[PET-MAD-S 1.6 (machine-learned potential)] YScN₂ in P4/mmm, uniaxial strain ε = -0.8% along [110]: strain energy per atom = 0.853 meV/atom, uniaxial stress (+ tensile, − compressive) = -2.637 GPa
[PBE] Ba2FeNbO6 in P4/mmm, +3% uniaxial strain along [100] (remark: not the ground state): net magnetization = 0.41 μB per atom
[rSCAN] Hf₃Ti₂O₁₀ in I4/mmm, cell parameters taken from Hf₃Zr₂O₁₀: electron effective mass m* = 2.33 m0
[EAM (force field)] Co₆AgNi in P-6m2: K_0 = 164 GPa
[WC] SrCaF₄ in P4/mmm: formation energy per atom = -3.92 eV atom⁻¹
[PBE] NaLiH₂ in P4/mmm (remark: doubtful): electron effective mass m* = 0.47 m0
[PET-OMat-S (machine-learned potential)] cubic perovskite LaAlO₃, (001) biaxial strain, ε = -0.5%: strain energy per atom = 0.648 meV/atom, half-trace of the in-plane stress tensor (compression negative) = -1.863 GPa
[PBE] Fe₂CoZn in P4/mmm, cell parameters taken from Fe₂CoAl: net magnetization = 1.64 μB per atom